Computed values

* Sr2YAu4Ga3 (P-4m2): r2SCAN states at the Fermi level per eV per atom of its element (Sr 4d) 0.44, states at the Fermi level per eV per atom of its element (Y 4d) 0.71, states at the Fermi level per eV per atom of its element (Au 5d) 0.090, states at the Fermi level per eV per atom of its element (Ga 4s) 0.057, states at the Fermi level per eV per atom of its element (Ga 4p) 0.55
* orthorhombic TiNbRu (Cmcm, no. 63): r2SCAN states at the Fermi level 0.41 per eV per atom
* tetragonal YPd9Sn2 (P4/mmm, no. 123): r2SCAN absorption of a small sphere in water (400 to 700 nm) 14 μm²/μm³, absorption of a small sphere in water (700 to 1350 nm) 3.5 μm²/μm³
* trigonal BiGaSe (P3m1, no. 156): r²SCAN+rVV10 (remark: metallic, and in good metals electrons carry most of the heat) bulk over shear modulus 2.20, longitudinal sound speed 2.68 km/s, transverse sound speed 1.43 km/s, mean sound speed 1.59 km/s, Debye temperature 156 K, minimum lattice thermal conductivity 0.33 W/(m K)